{"compound": "ordered Hf₀.₅Zr₀.₅S₂", "system": "2D sheet", "method": "HSE06@PBE", "ionization energy [eV]": 6.9}
{"compound": "NaLiSb₂Se₄", "space_group": "No. 8", "system": "(0 1 0) face, 14.3 Å thin film", "method": "SCAN", "ionization energy [eV]": 4.9}
{"compound": "Ga₂AlP₃", "space_group": "No. 156", "system": "(11-20) face, 7.7 Å thin film", "method": "DFT-LDA", "ionization energy [eV]": 5.6}
{"compound": "ordered Sn₀.₅Ge₀.₅O₂", "space_group": "No. 14", "system": "(0 0 1) face, 5.1 Å thin film", "method": "GGA-PBEsol", "ionization energy [eV]": 7.4}
{"compound": "chalcopyrite silver gallium disulfide", "space_group": "No. 122", "system": "(1 1 0) face, 8.0 Å thin film", "method": "HSE06@PBE", "ionization energy [eV]": 6.8}
{"compound": "Si₂CGe", "space_group": "No. 31", "system": "(1 0 0) face, 10.1 Å thin film", "method": "GGA-PBE", "ionization energy [eV]": 4.8}
{"compound": "Pb₂SnGeS₄", "space_group": "No. 6", "system": "2D sheet, 1-layer", "method": "DFT-LDA", "remark": "doubtful", "ionization energy [eV]": 3.9}
{"compound": "low quartz (silicon(IV) oxide)", "system": "(0001) face, 9.1 Å thin film", "method": "GGA-PBE", "ionization energy [eV]": 8.4, "experiment": "SiO2 (amorphous): ionisation energy = 9.4 eV"}
{"compound": "bismuth selenide chloride", "space_group": "No. 62", "system": "(0 1 0) face, 6.2 Å thin film", "method": "DFT-LDA", "ionization energy [eV]": 6.0}
{"compound": "ordered Sc₀.₅In₀.₅N", "space_group": "No. 166", "system": "(11-20) face, 6.6 Å thin film", "method": "GGA-PBE", "ionization energy [eV]": 4.3}
{"compound": "alpha-dibismuth triselenide", "system": "2D sheet, N = 2 layers", "method": "GGA-PBE", "ionization energy [eV]": 5.6}
{"compound": "TaNbO5", "space_group": "Cm", "system": "(010) surface, 5.8 Å film", "method": "GGA-PBEsol", "ionization energy [eV]": 6.2}
{"compound": "SnSiO4", "space_group": "Pmn21", "system": "(100) surface, 6.0 Å film", "method": "HSE06+D3(BJ)", "remark": "doubtful: the cells may differ in a second way, such as a distortion that only some of them made, so their differences needn't come from the stated change", "ionization energy [eV]": 8.8}
{"compound": "YNbO4", "space_group": "P2/c", "system": "(001) surface, 10.5 Å film", "method": "GGA-PBEsol", "ionization energy [eV]": 7.2}
{"compound": "Hg₃Zn₂SeTe₄", "space_group": "No. 8", "system": "(0 1 0) face, 9.0 Å thin film", "method": "DFT-LDA", "ionization energy [eV]": 5.3}
{"compound": "ZrSSe", "space_group": "No. 8", "system": "2D sheet, 1-layer", "method": "r2SCANh", "remark": "doubtful", "ionization energy [eV]": 6.7}
{"compound": "ordered GaTe₀.₅Se₀.₅", "space_group": "No. 164", "system": "2D sheet, N = 2 layers", "method": "PBE0@PBE", "ionization energy [eV]": 6.1}
{"compound": "NaCuO2", "space_group": "C2/m", "system": "(010) surface, 4.2 Å film", "method": "WC", "ionization energy [eV]": 4.6}
{"compound": "Sn₄TeS₃Se₄", "space_group": "No. 156", "system": "2D sheet, 1-layer", "method": "revPBE+D3(BJ)", "ionization energy [eV]": 5.9}
{"compound": "CaHfNP", "space_group": "R3m", "system": "(11-20) surface, 3.5 Å film", "method": "DFT-LDA", "ionization energy [eV]": 4.6}
{"compound": "SnCrTe3", "system": "sheet", "method": "PBE+U", "ionization energy [eV]": 4.7}
{"compound": "PbSbO₂Br", "space_group": "No. 107", "system": "(1 0 0) face, 7.9 Å thin film", "method": "HSE06 hybrid DFT", "ionization energy [eV]": 6.2}
{"compound": "diamond-cubic Ge", "space_group": "Fd-3m", "system": "(111) surface, 10.0 Å film, hydrogen-capped", "method": "GGA-PBEsol", "ionization energy [eV]": 4.5}
{"compound": "W₃Se₄S₂", "system": "2D sheet", "method": "DFT-LDA", "ionization energy [eV]": 5.5}
{"compound": "chalcopyrite CGSe", "system": "(1 1 0) face, 4.0 Å thin film", "method": "r2SCAN+D3(BJ)", "ionization energy [eV]": 5.7}
{"compound": "zincblende Sn₀.₅Ge₀.₅", "system": "(1 1 0) face, 11.0 Å film with H-terminated surfaces", "method": "rev-vdW-DF2", "ionization energy [eV]": 4.6}
{"compound": "SnMgO₂", "space_group": "No. 39", "system": "2D sheet, 1-layer", "method": "DFT-LDA", "ionization energy [eV]": 5.5}
{"compound": "InGaSb2", "space_group": "P3m1", "system": "(11-20) surface, 9.1 Å film", "method": "HSEsol", "ionization energy [eV]": 5.2}
{"compound": "NaAgClBr", "space_group": "No. 160", "system": "(11-20) face, 8.3 Å thin film", "method": "HSE06 hybrid DFT", "ionization energy [eV]": 6.7}
{"compound": "LuGaO₃", "space_group": "No. 161", "system": "(11-20) face, 10.8 Å thin film", "method": "r2SCAN meta-GGA", "ionization energy [eV]": 6.9}
{"compound": "Sc2InN3", "space_group": "P-3m1", "system": "(10-10) surface, 11.2 Å film", "method": "GGA-PBEsol", "ionization energy [eV]": 3.7}
{"compound": "Hf2ZrS6", "space_group": "C2/m", "system": "sheet, 2 layers", "method": "HSE06@PBE", "ionization energy [eV]": 6.9}